With GGA-PBEsol, we obtain for the nonpolar Pbcn phase of Hf0.5Zr0.5O2 with 3.12% cation-site Ta and 1.56% anion-site N substitution (zero stress, one Zr16Hf15TaO63N special quasirandom structure (SQS)) (remark: not checked against measurements) a shortest pseudocubic lattice parameter of 4.942 Å, an intermediate pseudocubic lattice parameter of 5.194 Å and a length of the longest pseudocubic cell edge of 5.694 Å.
With harmonic transition-state theory on RPBE//rev-vdW-DF2, we obtain for scission of SiFI2* into SiFI* and I* on Si-terminated MnP-type RhSi(011) (cell axes ordered b < a < c) (remark: no saddle was found on the path) a log10(k_rev/s⁻¹) at 300 °C, per site at unit coverages of 10.2.
Calculations on monoclinic β-Ga2O3 (C2/m) with 4.17% of the Ga atoms replaced by Ce (1.6×10²¹ cm⁻³) (neutral dopants periodically arranged on Cs sites with 6-fold oxygen coordination, undoped lattice constants from r2SCAN, SOC omitted) with r²SCAN (remark: the same calculation in HSE06 missed its lab check; dopant states pin the Fermi level, so the carrier count is an estimate) yield an increase in the optical gap ΔEg,opt (undoped host, rigid bands, equal electron density) of 0.571 eV, a Drude effective mass of the dopant-free host with as many conduction electrons, modelled with rigid bands of 0.344 m_e and an unscreened plasma energy Ep for an equal density of conduction electrons in the frozen band structure of the undoped crystal of 1.13 eV.
Calculations on the gas-phase bond fission of SiF2BrI yielding SiF2Br + I with PBE0-D3(BJ)//ωB97X-D3(BJ) (remark: not checked against measurements) yield a bond cleavage energy at 0 K of 3.20 eV.
With r²SCAN+rVV10, we obtain for the reaction O-H* + (O)2Sn(NMe2)2* → (O)3Sn(NMe2)* + HNMe2 (later ligand exchange; following O-H* + Sn(NMe2)4 → O-Sn(NMe2)3* + HNMe2 and then O-H* + O-Sn(NMe2)3* → (O)2Sn(NMe2)2* + HNMe2; the grafted Sn is bonded to two O of the surface) on amorphous SiO2 with 4.1 OH per nm² (1.45 nm² cell) (remark: this method missed its lab check on barriers; may be largely strain; one patch of a glass that a learned potential made) an activation energy Ea of 0.25 eV, a backward barrier from the adsorbed products of 1.12 eV and an overall energy barrier including desorption (largest rise from any state to a later one) of 1.46 eV.
Calculations on a rhombohedrally stacked H-MoTe2 bilayer (AbA/BcB from bottom to top) (vertical pressure Pz = 4 GPa, site labels in bottom-up order, uppercase anions) with r²SCAN+rVV10 (remark: not checked against measurements) yield a vertical distance between the nearest atomic planes of adjacent layers of 3.136 Å, a Δφ (electrostatic potential in vacuum, above minus below) of -102.6 mV, an interlayer shear mode frequency in the rigid-layer approximation of 23.8 cm-1, a rigid-layer LBM frequency of 38.7 cm-1, a VB1–VB2 splitting at K of 125 meV and a change in average atomic-site electrostatic potential from the bottom layer to the top layer of -97.4 mV.
With B2GP-PLYP-D3(BJ)//ωB97X-D3(BJ), we obtain for the gas-phase dissociative electron attachment e⁻ + SiMe3(StBu) → SiMe3⁻ + StBu (remark: not checked against measurements) a thermodynamic energy threshold E_thr at 0 K of 3.03 eV.
Calculations on bulk SiGe (F-43m) in which 3.7% of the germanium sites are occupied by carbon (impurity density 8.7×10²⁰ cm⁻³) (ordered alloy supercell, periodic charge-neutral doping, pristine r2SCAN lattice constants, SOC not included) with LAK on r²SCAN geometries (remark: not checked against measurements) yield a v_doped/v_undoped (conduction band velocity, supercell folding corrected, at the filling level for one electron per dopant) of 0.94, an unfolded CB spectral weight at EF assuming 1 e⁻ per dopant of 85 %, a site-projected CB weight on C (at the filling level for 1 electron/dopant) of 3.5 % and a site-projected conduction-band weight (replaced atom, before doping, at the level reached with one electron per dopant) of 2.0 %.
With r²SCAN, we obtain for a Ga atom (bonded to 4 O; to 5 O without the defect; 2.31 Å from the defect) at an O vacancy (charge +2; the missing O was bonded to 2 In, 1 Ga and 1 Zn; nearest metals Zn at 2.0 Å, In at 2.2 Å, Ga at 2.3 Å, In at 2.6 Å and Zn at 3.1 Å) in amorphous InGaZnO_x (In/Ga/Zn molar ratio 4/2/3) (remark: such values missed their lab check; a learned potential made the glass) a C_Q(⁷¹Ga) of -13.5 MHz and an asymmetry parameter of the nuclear quadrupole interaction of 0.75.
Calculations on a Ti atom (bonded to 5 N at 2.06 to 2.13 Å; 2.2 Å from the defect's centre; 2.1 Å into the electrode from the electrode's outer plane) at an N vacancy (4.2 Å into the electrode from the electrode's outer plane) in a stack of (010)-oriented monoclinic HfO2 between two (001)-oriented TiN electrodes with O added at an areal density of 3.7 nm⁻² with PBEsol ΔSCF on r²SCAN geometries (remark: atoms' shifts narrowly missed their lab check; one small model of the interface) yield a ΔEB(Ti 2p) relative to the same atom in the defect-free system of -0.31 eV, an initial-state component of the Ti 2p CLS vs. the same atom in the defect-free cell of -0.34 eV and a contribution of final-state screening to the titanium 2p XPS shift compared with the same atom without the defect of 0.03 eV.
Calculations on an isolated slab of 6 cation layers cleaved from bulk rutile SnO2 (P42/mnm) along the (101) plane (-2% equibiaxial strain, adsorbate-free) with r²SCAN+rVV10 (remark: not checked against measurements) yield a mean effective coordination number CN_eff for cation plane 1 from the top surface and its counterpart from the bottom surface of 4.9, a mean effective coordination number CN_eff for cation plane 2 from the top surface and its counterpart from the bottom surface of 5.9 and a mean effective coordination number CN_eff for cation plane 3 from the top surface and its counterpart from the bottom surface of 6.0.
Calculations on the dissociative attachment process e + IrCl2Br2 → Br⁻ + IrCl2Br in the gas phase with r²SCAN-D4//ωB97X-D3(BJ) (remark: not checked against measurements; a ground state's spin is unsure) yield a thermodynamic energy threshold E_thr at 0 K of -1.37 eV.
Calculations on an O atom (bonded to 2 Ga and 1 Zn; 3.48 Å from the defect) at an O vacancy holding one H (charge -1; as H on metal; the missing O was bonded to 1 Ga and 2 Zn; nearest metals Ga at 1.8 Å, Zn at 2.1 Å, In at 2.5 Å, Zn at 3.0 Å and Zn at 3.4 Å) in amorphous InGaZnO4 with HSE06 on r²SCAN geometries (remark: such values missed their lab check; a learned potential made the glass; metals trap two of the electrons, and in HSE06 such forms are almost never as stable as charge +1; includes a lasting rearrangement of the glass) yield a ¹⁷O quadrupole coupling constant (C_Q) of 5.26 MHz.
Calculations on the reaction Ru(acac)* → Ru(CH3C(O)CC(CH3)O)* + H* on Al-terminated RuAl(100) (acac: acetylacetonate) with rev-vdW-DF2 (remark: the barrier may be too low, as DFT didn't follow the whole path) yield a C–H distance in the transition state, breaking bond of 1.79 Å, a rigid-slab imaginary frequency at the first-order saddle point, given as a positive number of 866 cm-1, a net Bader charge of the adsorbate at the transition state of -2.71 e and a ΔZPE‡ (forward) of -0.17 eV.
With a collision-limit estimate on PBE0-D3(BJ), we obtain for the gas-phase reaction SnCl3I → SnCl2I + Cl (remark: not checked against measurements) a log₁₀ of the upper-bound high-pressure-limit rate coefficient in s⁻¹ at 200 °C of -19.3, a log₁₀ of the upper-bound high-pressure-limit rate coefficient in s⁻¹ at 300 °C of -12.9 and a log₁₀ of the upper-bound high-pressure-limit rate coefficient in s⁻¹ at 400 °C of -8.3.
With r²SCAN+rVV10, we obtain for polar orthorhombic (space group No. 29) ZrO2 with Si on 3.12% of cation sites and uncompensated V_O on 3.12% of the O sublattice (zero external stress, one special quasi-random Zr31SiO62 cell, domain-wall-free switching with interchange of the spacer and polar layers) (remark: this method missed its lab check; real films switch at far lower fields) an intrinsic coercive field for forward switching, from the steepest slope of the energy path of 9.8 MV/cm and a theoretical intrinsic coercivity from the steepest slope of the polarization-reversal path, backward of 5.9 MV/cm.